DFT results

CHCOH/Ru(10-15); RPBE//rev-vdW-DF2 (remark: the same calculation in rev-vdW-DF2 missed its lab check); surface binding energy of the adsorbate, Eb (negative if bound) -2.87 eV; ΔE_form with CH4, H2O and H2 gases as the energy reference 2.77 eV
HBr adsorbate on non-crystalline SiO2 with an areal density of 4.1 OH groups per nm², non-dissociative adsorption, θ = 0.69 nm⁻²; RPA+rSE@PBEsol//r²SCAN+rVV10 (remark: not checked against measurements; one small patch, and a learned potential made the glass; the surface is metastable, as it has a lower form); adsorption energy, negative when adsorption is favourable -0.37 eV
ClF3/fluorinated α-Al2O3(0001) (15.3 bridging F nm⁻²), non-dissociative adsorption, θ = 0.73 nm⁻²; HSE06-D3//r²SCAN+rVV10 (remark: not checked against measurements); adsorption energy, negative when adsorption is favourable -0.23 eV
MoCl4 on O/Mo(110) at an O precoverage of 6.2 atoms/nm², cell cross-section 1.12 nm^2; rev-vdW-DF2 (remark: this method missed its lab check on clean surfaces; the layer rearranges into a higher form than its reference, and a lower one may exist; it may split as it lands); surface binding energy of the adsorbate, Eb (negative if bound) -4.70 eV
Si(100)-(2×1) with one Cl on each dimer atom and adsorbed SiCl2, non-dissociative adsorption, θ = 0.85 nm⁻²; ωB97M-V//r²SCAN+rVV10 (remark: not checked against measurements; at best metastable, as a reacted form is lower in r2SCAN+rVV10); adsorption energy, negative when adsorption is favourable -0.31 eV
AlMe2Cl adsorbed on GaN(10-10), with one F on each top Ga and one H on each top N, non-dissociative adsorption, θ = 1.01 nm⁻²; ωB97M-V//r²SCAN+rVV10 (remark: not checked against measurements; counts from the monomer, though the vapour can be largely dimers; at best metastable, as a reacted form is lower in r2SCAN+rVV10); adsorption energy, negative when adsorption is favourable -1.42 eV
HBr on clean β-Si3N4(0001), non-dissociative adsorption, θ = 0.67 nm⁻²; ωB97M-V//r²SCAN+rVV10 (remark: not checked against measurements; the surface is metastable, as it has a lower form; at best metastable, as a reacted form is lower in r2SCAN+rVV10); adsorption energy, negative when adsorption is favourable -0.83 eV
BuOH adsorbed on TiN(111), with a full layer of NH in the places of the next N, non-dissociative adsorption, θ = 1.08 nm⁻²; vdW-DF2 (remark: not checked against measurements; an idealized termination); adsorption energy, negative when adsorption is favourable -0.50 eV
O3 adsorbed on the clean m-HfO2(-111) surface, non-dissociative adsorption, θ = 0.76 nm⁻²; ωB97M-V//r²SCAN+rVV10; adsorption energy, negative when adsorption is favourable -1.11 eV
CH2NH on the Si-terminated (111) surface of C54-phase TiSi2; rev-vdW-DF2 (remark: this method missed its lab check); surface binding energy of the adsorbate, Eb (negative if bound) -1.77 eV; ΔE_form with CH4, NH3 and H2 gases as the energy reference 0.63 eV
HNMe2 adsorbed on fluorinated bixbyite Y2O3(111), with 3.1 bridging F per nm², non-dissociative adsorption, θ = 0.52 nm⁻²; ωB97M-V//r²SCAN+rVV10 (remark: not checked against measurements); adsorption energy, negative when adsorption is favourable -1.30 eV
CH3I/Al3Ti(110) (Al-terminated); r²SCAN+rVV10//rev-vdW-DF2 (remark: the same calculation in rev-vdW-DF2 missed its lab check); surface binding energy of the adsorbate, Eb (negative if bound) -0.45 eV; ΔE_form with CH4, HI and H2 gases as the energy reference 0.28 eV
TiCl4 on fluorinated β-phase Ga2O3(010) with terminal and bridging F densities of 2.9 and 8.7 nm⁻², non-dissociative adsorption, θ = 0.73 nm⁻²; ωB97M-V//r²SCAN+rVV10 (remark: not checked against measurements; the surface is metastable, as it has a lower form); adsorption energy, negative when adsorption is favourable -1.44 eV
Ge(100)-(2×1) with one H on each dimer atom and adsorbed TiCl4, non-dissociative adsorption, θ = 0.78 nm⁻²; RPBE-D3//r²SCAN+rVV10 (remark: not checked against measurements); adsorption energy, negative when adsorption is favourable -0.48 eV
atomic chlorine adsorbed on iridium (111) with oxygen preadsorbed at 5.8 atoms/nm², cell cross-section 1.03 nm^2; RPBE//rev-vdW-DF2 (remark: the same calculation in rev-vdW-DF2 missed its lab check on clean surfaces); surface binding energy of the adsorbate, Eb (negative if bound) -2.35 eV; ΔE_ads relative to the clean surface (positive = weaker adsorption) 0.21 eV
ZnEt2 adsorbed on hydroxylated wurtzite ZnO(10-10), with 3.0 terminal OH, 3.0 bridging OH and 3.0 H2O per nm², non-dissociative adsorption, θ = 0.75 nm⁻²; HSE06-D3//r²SCAN+rVV10 (remark: not checked against measurements); adsorption energy, negative when adsorption is favourable -0.77 eV